Calculated properties

Calculations on monoclinic NaSbS$_2$ (space group C2) with r²SCAN+rVV10 yield a density of 3.70 g/cm³, a decomposition energy (negative if stable) of 7 meV atom⁻¹ and a cohesive energy of 3.33 eV per atom. In experiments on NaSbS2 (β, NaCl type, high-temperature modification, Fm-3m), the density is 3.54 g/cm³ (directly measured, not X-ray density).
With r²SCAN+rVV10, we obtain for tetragonal Fe$_2$BiCsO$_5$ (space group P4/mmm) a density of 7.33 g/cm³ and a cohesive energy of 4.61 eV per atom.
With r²SCAN+U, we obtain for monoclinic V$_5$Li$_3$O$_8$ (space group P2) a density of 4.57 g/cm³ and a decomposition energy (negative if stable) of 5 meV atom⁻¹.
Calculations on YC6Te2 (space group P-3m1) with r²SCAN+rVV10 yield a density of 4.11 g/cm³, a cohesive energy of 6.54 eV per atom and a density of states at the Fermi level of 0.38 per eV per atom.
With rev-vdW-DF2, we obtain for rhombohedral Nb$_2$TaTl$_2$S$_6$ (space group R32) a density of 6.75 g/cm³ and a density of states at the Fermi level of 0.28 per eV per atom.
With PBE, we obtain for tetragonal Si (space group I$\bar{4}$2d) (no spin) a density of 2.32 g/cm³ and a cohesive energy of 4.23 eV per atom. Experimentally, Si (diamond type, Fd-3m) has a density of 2.33 g/cm³. Experimentally, Si (phase not stated) has a cohesive energy of 4.72 eV per atom (enthalpy of evaporation).
Calculations on orthorhombic U$_2$CsO$_6$ (space group Imma) with r²SCAN+U yield a density of 6.64 g/cm³ and a decomposition energy (negative if stable) of -18 meV atom⁻¹. In the lab, U2CsO6 (α, rhombohedral) shows a density of 7.107 g/cm³ (single crystal, calculated from X-ray cell, X-ray diffraction).
With r²SCAN+rVV10, we obtain for (ClO2F)2(Cl2)(ClF3)2 (space group P-1) a density of 2.36 g/cm³, a decomposition energy (negative if stable) of 16 meV atom⁻¹ and a cohesive energy of 1.94 eV per atom.